Calculated properties

formula & case & method & remark & result \\
\hline
amorphous In-Ga-Zn-O (In:Ga:Zn = 5:1:3) & Zn atom (neighbours O at 2.06, 2.07, 2.10 and 2.22 Å; H at 1.72 Å; nearest metal Zn at 3.02 Å; 1.72 Å from the defect) at interstitial H (charge -1; as H on metal; nearest metals Zn at 1.7 Å, In at 2.0 Å, In at 3.0 Å, Zn at 3.1 Å and In at 3.5 Å) & HSE06 on r²SCAN geometries & such values missed their lab check; a learned potential made the glass; usually not the lowest form at this charge; the sign means little, as η is near 1 & C_Q(⁶⁷Zn) -16.3 MHz; quadrupolar asymmetry parameter η$_Q$ 0.99 \\
a-InGaZnO$_4$ obtained at a quenching rate of 3 K ps⁻¹ & Zn atom (bonded to 4 O; 3.45 Å from the defect) at an O vacancy holding one H (charge -1; as H on metal; the missing O was bonded to 2 In, 1 Ga and 1 Zn; nearest metals In at 1.3 Å, In at 2.1 Å, Ga at 2.3 Å, Zn at 2.7 Å and Ga at 3.4 Å) & HSE06 on r²SCAN geometries & such values missed their lab check; a learned potential made the glass; metals trap two of the electrons, and in HSE06 such forms are almost never as stable as charge +1 & C_Q(⁶⁷Zn) 26.3 MHz \\
amorphous In-Ga-Zn oxide (In:Ga:Zn = 1:1:4) & Zn atom (bonded to 4 O; 3.91 Å from the defect) at interstitial H (charge +1; as a hydroxyl; nearest metals Zn at 2.5 Å, In at 2.6 Å, Ga at 2.7 Å, In at 2.8 Å and Zn at 2.9 Å) & LAK on r²SCAN geometries & such values missed their lab check; a learned potential made the glass & C_Q(⁶⁷Zn) -18.0 MHz \\
amorphous In-Ga-Zn-O (In:Ga:Zn = 2:1:2) & Zn atom (bonded to 3 O; to 4 O without the defect; 3.78 Å from the defect) at an O vacancy holding one H (charge -1; as H on metal; the missing O was bonded to 2 In and 2 Zn; nearest metals Zn at 2.0 Å, In at 2.1 Å, In at 2.3 Å, Zn at 2.4 Å and Ga at 2.7 Å) & HSE06 on r²SCAN geometries & such values missed their lab check; a learned potential made the glass; it may ionize in a larger cell; metals trap two of the electrons, and in HSE06 such forms are almost never as stable as charge +1 & C_Q(⁶⁷Zn) -15.6 MHz \\
amorphous In-Ga-Zn oxide (In:Ga:Zn = 2:1:3) & Zn atom (bonded to 5 O at 1.96 to 2.16 Å), defect-free, quenched sample 2 & HSE06 on r²SCAN geometries & such values missed their lab check; a learned potential made the glass & C_Q(⁶⁷Zn) 30.6 MHz \\
a-InZnO (In:Zn = 1:3) & Zn atom (bonded to 4 O; 3.69 Å from the defect) at an O vacancy holding one H (charge +1; as H on metal; the missing O was bonded to 1 In and 3 Zn; nearest metals In at 1.9 Å, Zn at 2.0 Å, Zn at 2.0 Å, Zn at 2.3 Å and Zn at 3.4 Å) & DFT-r2SCAN & such values missed their lab check; a learned potential made the glass; includes a lasting rearrangement of the glass & C_Q(⁶⁷Zn) 30.1 MHz; quadrupolar asymmetry parameter η$_Q$ 0.35 \\
amorphous In-Ga-Zn-O (In:Ga:Zn = 3:1:2) & Zn atom (bonded to 4 O; 2.28 Å from the defect) at interstitial H (charge -1; as a hydroxyl; nearest metals Zn at 2.3 Å, Ga at 2.4 Å, Zn at 2.7 Å, In at 2.8 Å and Ga at 2.8 Å) & LAK on r²SCAN geometries & such values missed their lab check; a learned potential made the glass; it may ionize in a larger cell; metals trap two of the electrons, and in HSE06 such forms are almost never as stable as charge +1; includes a lasting rearrangement of the glass & C_Q(⁶⁷Zn) -21.6 MHz \\
amorphous In-Ga-Zn oxide (In:Ga:Zn = 1:3:2) & Zn atom (bonded to 3 O; to 4 O without the defect; 2.65 Å from the defect) at an O vacancy (charge 0; the missing O was bonded to 2 Ga and 1 Zn; nearest metals Ga at 1.5 Å, Ga at 1.8 Å, Zn at 2.7 Å, Ga at 3.4 Å and Zn at 3.5 Å) & DFT-r2SCAN & such values missed their lab check; a learned potential made the glass & C_Q(⁶⁷Zn) 52.7 MHz; quadrupolar asymmetry parameter η$_Q$ 0.07 \\
amorphous In-Zn oxide (In:Zn = 1:1) & Zn atom (bonded to 3 O; to 4 O without the defect; 1.76 Å from the defect) at an O vacancy (charge 0; the missing O was bonded to 3 In and 1 Zn; nearest metals Zn at 1.8 Å, In at 2.0 Å, In at 2.5 Å, In at 2.7 Å and Zn at 2.8 Å) & HSE06 on r²SCAN geometries & such values missed their lab check; a learned potential made the glass; the sign means little, as η is near 1 & C_Q(⁶⁷Zn) -11.8 MHz \\
a-GaZnO (Ga:Zn = 1:5) & Zn atom (bonded to 4 O; 2.63 Å from the defect) at interstitial H (charge -1; as a hydroxyl; nearest metals Zn at 2.4 Å, Zn at 2.4 Å, Zn at 2.6 Å, Zn at 2.6 Å and Zn at 3.3 Å) & LAK on r²SCAN geometries & such values missed their lab check; a learned potential made the glass; it may ionize in a larger cell; metals trap two of the electrons, and in HSE06 such forms are almost never as stable as charge +1; includes a lasting rearrangement of the glass & C_Q(⁶⁷Zn) -20.1 MHz \\
amorphous In-Ga-Zn oxide (In:Ga:Zn = 4:2:3) & Zn atom (bonded to 4 O; 3.09 Å from the defect) at an O vacancy (charge +2; the missing O was bonded to 2 In and 1 Zn; nearest metals Zn at 2.0 Å, In at 2.4 Å, In at 2.6 Å, In at 3.1 Å and Zn at 3.1 Å) & HSE06 on r²SCAN geometries & such values missed their lab check; a learned potential made the glass & C_Q(⁶⁷Zn) 31.7 MHz \\
amorphous In-Ga-Zn-O (In:Ga:Zn = 2:2:1) & Zn atom (bonded to 4 O at 1.92 to 2.06 Å), sample 2, generated by quenching, no defect introduced & r²SCAN with semicore states & such values missed their lab check; a learned potential made the glass; the sign means little, as η is near 1 & C_Q(⁶⁷Zn) 27.1 MHz \\
amorphous In-Ga-Zn-O (In:Ga:Zn = 3:2:1) & Zn atom (bonded to 5 O; 3.52 Å from the defect) at an O vacancy holding one H (charge -1; as H on metal; the missing O was bonded to 2 In and 2 Ga; nearest metals Ga at 2.0 Å, In at 2.1 Å, In at 2.2 Å, Ga at 2.2 Å and In at 3.5 Å) & DFT-r2SCAN & such values missed their lab check; a learned potential made the glass; metals trap two of the electrons, and in HSE06 such forms are almost never as stable as charge +1 & C_Q(⁶⁷Zn) -12.7 MHz; quadrupolar asymmetry parameter η$_Q$ 0.74 \\
amorphous In-Ga-Zn oxide (In:Ga:Zn = 5:1:6) & Zn atom (bonded to 4 O; 3.77 Å from the defect) at an O vacancy holding one H (charge -1; as H on metal; the missing O was bonded to 1 In, 1 Ga and 1 Zn; nearest metals Ga at 1.6 Å, In at 2.2 Å, Zn at 2.9 Å, In at 3.3 Å and In at 3.5 Å) & HSE06 on r²SCAN geometries & such values missed their lab check; a learned potential made the glass; it may ionize in a larger cell; metals trap two of the electrons, and in HSE06 such forms are almost never as stable as charge +1; the sign means little, as η is near 1 & C_Q(⁶⁷Zn) 19.4 MHz \\
a-InZnO (In:Zn = 1:5) & Zn atom (bonded to 4 O at 1.91 to 2.01 Å) (the higher in coupling of 2 such), sample 2, generated by quenching, no defect introduced & LAK on r²SCAN geometries & such values missed their lab check; a learned potential made the glass & C_Q(⁶⁷Zn) 15.5 MHz \\
amorphous In-Ga-Zn-O (In:Ga:Zn = 1:2:1) & Zn atom (bonded to 5 O; 2.50 Å from the defect) at interstitial H (charge +1; as a hydroxyl; nearest metals Zn at 2.4 Å, Zn at 2.5 Å, Zn at 2.7 Å, Ga at 3.1 Å and Ga at 3.1 Å) & DFT-r2SCAN & such values missed their lab check; a learned potential made the glass & C_Q(⁶⁷Zn) 14.1 MHz; quadrupolar asymmetry parameter η$_Q$ 0.26 \\
a-GaZnO (Ga:Zn = 1:1) & Zn atom (neighbours O at 1.97, 1.98 and 2.06 Å; H at 1.65 Å; nearest metal Ga at 2.93 Å; 1.65 Å from the defect) at interstitial H (charge -1; as H on metal; nearest metals Zn at 1.7 Å, Zn at 1.9 Å, Ga at 2.4 Å, Ga at 3.2 Å and Zn at 3.3 Å) & LAK on r²SCAN geometries & such values missed their lab check; a learned potential made the glass; usually not the lowest form at this charge & C_Q(⁶⁷Zn) 26.2 MHz; quadrupolar asymmetry parameter η$_Q$ 0.28 \\
amorphous In-Ga-Zn-O (In:Ga:Zn = 1:3:6) & Zn atom (bonded to 5 O; 3.93 Å from the defect) at an O vacancy (charge 0; the missing O was bonded to 2 Ga and 2 Zn; nearest metals Ga at 1.4 Å, Ga at 1.6 Å, Zn at 2.1 Å, Zn at 2.5 Å and Zn at 3.3 Å) & DFT-r2SCAN & such values missed their lab check; a learned potential made the glass & C_Q(⁶⁷Zn) -20.1 MHz; quadrupolar asymmetry parameter η$_Q$ 0.23 \\
amorphous In-Ga-Zn-O (In:Ga:Zn = 4:1:1) & Zn atom (bonded to 4 O; 3.61 Å from the defect) at an O vacancy holding one H (charge -1; as H on metal; the missing O was bonded to 2 In and 2 Ga; nearest metals Ga at 1.8 Å, Ga at 2.2 Å, In at 2.3 Å, In at 2.3 Å and Ga at 3.4 Å) & DFT-r2SCAN & such values missed their lab check; a learned potential made the glass; the structure isn't a minimum in HSE06; it may ionize in a larger cell; metals trap two of the electrons, and in HSE06 such forms are almost never as stable as charge +1; the sign means little, as η is near 1 & C_Q(⁶⁷Zn) -20.0 MHz; quadrupolar asymmetry parameter η$_Q$ 0.93 \\
amorphous In-Ga-Zn-O (In:Ga:Zn = 1:1:2) & Zn atom (neighbours O at 1.93, 1.94, 1.94 and 2.33 Å; nearest metal Ga at 2.82 Å; 2.37 Å from the defect) at an O vacancy (charge +2; the missing O was bonded to 2 Ga and 1 Zn; nearest metals Ga at 2.1 Å, Zn at 2.4 Å, Zn at 3.1 Å, Ga at 3.2 Å and Zn at 3.5 Å) & DFT-r2SCAN & such values missed their lab check; a learned potential made the glass & C_Q(⁶⁷Zn) 38.4 MHz; quadrupolar asymmetry parameter η$_Q$ 0.21 \\